| Compound | Symmetry | Case | Method | Average DOS within approximately ±0.2 eV of the Fermi level [states/eV per atom] | Average Fermi velocity [10⁵ m/s] |
|---|---|---|---|---|---|
| tantalum(IV) selenide | Fmm2, no. 42 | (010) in-plane biaxial strain of +2%, no out-of-plane cell relaxation | HSEsol+SOC | 0.502 | 3.710 |